DFT results

When BeHfTe3 (Cmc2_1, No. 36) is calculated with HSE06+D3, the magnetic moment is 0.00 μB/atom.